Within r²SCAN+rVV10, a Zr_Hf center in HfSiTe (P4/nmm) (x_Zr = 25%) is found to have an electronic DOS in a window of about ±0.4 eV centered on the Fermi energy of 0.212 states/eV per atom. Cd substituting for Ag (next to 4 Au and 4 Pd) in PdAu2Ag2Sb (P-4m2) (25% Cd) was studied in GGA-PBE, where its electronic DOS in a window of about ±0.4 eV centered on the Fermi energy equals 0.415 states/eV per atom. Within GFN1-xTB (tight binding), Ge3C (P63mc) is found to have an electronic DOS in a window of about ±0.4 eV centered on the Fermi energy of 0.140 states/eV per atom. C substituting for N (site 3 of 3) in Hf4TiN5 (R-3m) (6.67% C) was studied in LDA, where its electronic DOS in a window of about ±0.4 eV centered on the Fermi energy equals 0.321 states/eV per atom. GeSi2C2Sn (P3m1) was studied in rev-vdW-DF2, where its electronic DOS in a window of about ±0.4 eV centered on the Fermi energy equals 0.129 states/eV per atom. C49 HfSi2 (Cmcm) was studied in r²SCAN, where its electronic DOS in a window of about ±0.4 eV centered on the Fermi energy equals 0.253 states/eV per atom. PdTiZr2Si4 (Pm) was studied in GGA-PBEsol, where its electronic DOS in a window of about ±0.4 eV centered on the Fermi energy equals 0.434 states/eV per atom. Within GGA-PBEsol, a H_i^{0} center in rock-salt TaC (Fm-3m) (32-atom simulation cell) is found to have an electronic DOS in a window of about ±0.4 eV centered on the Fermi energy of 0.285 states/eV per atom. Within LDA, 1T-PtSe2 (P-3m1) (remark: doubtful: the average over energy may be far from the value at the Fermi level itself, and can even change the other way) is found to have an electronic DOS in a window of about ±0.4 eV centered on the Fermi energy of 0.277 states/eV per atom. Within r²SCAN, a neutral O interstitial in Zr2Ti2Si3Ge (P1) (32-atom cell) is found to have an electronic DOS in a window of about ±0.4 eV centered on the Fermi energy of 0.395 states/eV per atom. A neutral Ni vacancy in B20 NiSi (P213) (32-atom cell) was studied in r²SCAN, where its electronic DOS in a window of about ±0.4 eV centered on the Fermi energy equals 0.345 states/eV per atom. Within r²SCAN, Bi substituting for S in shandite Rh3Sn2S2 (R-3m) (1 in 8) (remark: doubtful) is found to have an electronic DOS in a window of about ±0.4 eV centered on the Fermi energy of 0.428 states/eV per atom. Ta2NbN3 (P-6) was studied in GGA-PBE, where its electronic DOS in a window of about ±0.4 eV centered on the Fermi energy equals 0.125 states/eV per atom. A B_i^{0} center in Ti2HfN3 (P-3m1) (24-atom simulation cell) was studied in GGA-PBE, where its electronic DOS in a window of about ±0.4 eV centered on the Fermi energy equals 0.381 states/eV per atom. AlGa5N5P (P3m1) was studied in PBEsol+D3(BJ), where its electronic DOS in a window of about ±0.4 eV centered on the Fermi energy equals 0.056 states/eV per atom. An O_C center (next to 4 Hf and 2 Ta) in Ta2HfC3 (I4/mmm) (1-in-15 replacement) was studied in GGA-PBEsol, where its electronic DOS in a window of about ±0.4 eV centered on the Fermi energy equals 0.278 states/eV per atom.